Calculated properties

VMnGa (I4mm), -0.75% uniaxial strain parallel to [001]
functional: HSE06 hybrid DFT
computed band gap Eg: 0.00 eV

CdZn3Se4 (P-4m2), +1.5% biaxial strain in the (110) plane
functional: Stillinger-Weber (force field)
average volume per atom: 24.3 Å³ per atom

Cs4TlBr5 (I4), (001) in-plane biaxial strain of -0.5%
functional: DFT (PBEsol)
average volume per atom: 43.9 Å³ per atom

ZnMoO4 (P21/c)
functional: r2SCAN meta-GGA
electron effective mass: 2.77 mₑ

WMoRu4Ag2 (Amm2)
functional: HSE06 hybrid DFT
remark: doubtful: it includes the strain energy of another functional's geometry
E_f: 0.40 eV atom⁻¹

KAsTe2 (R3m)
functional: DFT (PBEsol)
K0: 32 GPa

In3SbS3 (Cm)
functional: DFT (PBEsol)
lowest optical phonon frequency at Γ (imaginary shown as negative): 15.94 cm⁻¹

Pt4Ag6LiAu (I4/mmm)
functional: MACE-MPA-0 (machine-learned potential)
C44: 50.63 GPa
Poisson's ratio (Voigt–Reuss–Hill average): 0.341
polycrystalline P-wave velocity: 3.494 km/s
polycrystalline transverse sound velocity: 1.716 km/s
Debye temperature from elastic constants: 224.4 K

Rb2HgSe (Fm-3m), using the Cs2HgSe cell parameters
functional: HSE06 hybrid DFT
computed direct gap Eg,dir: 2.450 eV

MoWReS5Te (Cm)
functional: r2SCAN-L
average DOS within approximately ±0.4 eV of the Fermi level: 0.334 states/eV per atom

ZnCd2C3N6 (C2/m)
functional: r2SCAN meta-GGA
E_f: -0.07 eV atom⁻¹

MnNi3Ga2 (P-3m1), (0001) in-plane biaxial strain of +1.5%, no out-of-plane cell relaxation
functional: r2SCAN+rVV10
average DOS within approximately ±0.2 eV of the Fermi level: 0.598 states/eV per atom
near-EF spin polarization: -30.46 %
maximum local spin moment: 3.834 μB
E_strain: 6.825 meV/atom
mean in-plane normal stress in the tension-positive convention: 5.824 GPa

NaCoO2 (R-3m), on the lattice of NaInO2
functional: DFT (PBEsol)
computed band gap Eg: 0.31 eV

rock-salt CaSe, +1.5% uniaxial strain parallel to [111]
functional: DFT (PBEsol)
E_strain: 1.214 meV/atom
tension-positive uniaxial stress: 1.062 GPa

Ta5Cr (P4/mmm)
functional: DFT (PBEsol)
lowest optical phonon frequency at Γ (imaginary shown as negative): 46.45 cm⁻¹

Ga2AlNP2 (Imm2), (001) in-plane biaxial strain of -2%
functional: DFT (PBEsol)
remark: doubtful: the gap is so narrow that the bands may be crossed or inverted
computed band gap Eg: 0.14 eV

Sr2Ca2Ru4SiGe3 (I4mm), (001) in-plane biaxial strain of +0.8%
functional: r2SCAN meta-GGA
lattice parameter along the a axis: 6.178 angstrom
lattice constant c: 13.77 angstrom
ρ: 5.720 g cm⁻³
mean nearest-neighbour (NN) spacing: 2.643 angstrom
minimum first-shell distance around Ca: 2.981 angstrom
maximum first-shell Ca–neighbour separation r_max: 3.635 angstrom

InSiS3 (P-31m), (0001) in-plane biaxial strain of +0.5%
functional: HSE06+D3
average volume per atom: 22.4 Å³ per atom

Ni2B (I4/mcm), -2.4% uniaxial strain parallel to [001]
functional: OFR2
average DOS within approximately ±0.2 eV of the Fermi level: 0.635 states/eV per atom
E_strain: 4.774 meV/atom
tension-positive uniaxial stress: -7.290 GPa

LaAg2GeSi (I4mm)
functional: DFT-LDA
average volume per atom: 19.2 Å³ per atom

BaTa2O6 (P-31m), -3% biaxial strain in the (11-20) plane
functional: DFT (PBEsol)
average volume per atom: 14.9 Å³ per atom

KRhO2 (P6_3/mmc)
functional: DFT (PBEsol)
average volume per atom: 12.5 Å³ per atom

Nb8Ni3Ru (C2/m)
functional: r2SCAN meta-GGA
average volume per atom: 15.8 Å³ per atom

Zn5Se4Te (I-4m2), +1% biaxial strain in the (100) plane
functional: Stillinger-Weber (force field)
remark: without LO-TO splitting
highest-frequency Γ mode without LO–TO splitting: 327 cm⁻¹

Nb2RuAl3 (R-3m)
functional: HISS
remark: without LO-TO splitting
highest-frequency Γ mode without LO–TO splitting: 531 cm⁻¹

In2AlP3 (P3m1)
functional: HSE06 hybrid DFT
computed direct gap Eg,dir: 2.028 eV

ThOF2 (Pmmn)
functional: revM06
computed band gap Eg: 9.04 eV

ordered Mg0.5Zn0.5O (Pmn2_1), (001) in-plane biaxial strain of +0.8%
functional: DFT-LDA
average volume per atom: 12.0 Å³ per atom

PtNi3Al4 (Im-3m)
functional: DFT (PBEsol)
E_f: -0.72 eV atom⁻¹

ZrTiV2N2 (Pm)
functional: WC
average DOS within approximately ±0.2 eV of the Fermi level: 0.557 states/eV per atom

Ag4SrSb2 (R-3m), using the Ag4SrAs2 cell parameters
functional: r2SCAN meta-GGA
average DOS within approximately ±0.2 eV of the Fermi level: 0.152 states/eV per atom

Zr2Ge (I4/mcm)
functional: DFT-LDA
average DOS within approximately ±0.2 eV of the Fermi level: 0.507 states/eV per atom
Hill shear modulus: 92.25 GPa
modulus of elasticity (Hill average): 225.3 GPa
C11: 237.0 GPa
C12: 73.06 GPa
C13: 86.34 GPa